First-principles data

With PET-OMat-S (machine-learned potential), we obtain for Pt8NiAg [P2/m] a transverse speed of sound in a polycrystal of 1.675 km/s and an elastic Debye temperature of 226.8 K. Calculations on Sn3C5 [P-43m] with PET-OMAD-S (machine-learned potential) yield a transverse speed of sound in a polycrystal of 3.936 km/s and an elastic Debye temperature of 556.8 K. With PBEsol, we obtain for TaV2Mn [Immm] a transverse speed of sound in a polycrystal of 2.764 km/s and an elastic Debye temperature of 388.9 K. Calculations on CaCl2 [Fm-3m] with r2SCAN yield a transverse speed of sound in a polycrystal of 2.465 km/s and an elastic Debye temperature of 281.7 K. Calculations on Ta3Mo3Pt2 [R32] with PBEsol yield a transverse speed of sound in a polycrystal of 2.626 km/s and an elastic Debye temperature of 346.9 K. With PBEsol, we obtain for Ga2Al2BP5 [R3m] a transverse speed of sound in a polycrystal of 4.061 km/s and an elastic Debye temperature of 507.8 K. Calculations on Na6AsPS8 [Pm] with PBEsol yield a transverse speed of sound in a polycrystal of 1.626 km/s and an elastic Debye temperature of 184.2 K. Calculations on GaAl2As2Sb [I-4m2] with PBEsol yield a transverse speed of sound in a polycrystal of 2.845 km/s and an elastic Debye temperature of 322.5 K. Calculations on Mg3Hf2ZrIr3Al3 [Imm2] with PBEsol yield a transverse speed of sound in a polycrystal of 2.567 km/s and an elastic Debye temperature of 337.8 K. With PBEsol, we obtain for Al5P4As [I-4m2] a transverse speed of sound in a polycrystal of 4.098 km/s and an elastic Debye temperature of 492.9 K. With r2SCAN, we obtain for Co7Al2 [P-3m1] a transverse speed of sound in a polycrystal of 3.602 km/s and an elastic Debye temperature of 530.7 K. Calculations on Rb2Li2CaZnSe4 [C222] with PBEsol yield a transverse speed of sound in a polycrystal of 1.639 km/s and an elastic Debye temperature of 182.0 K.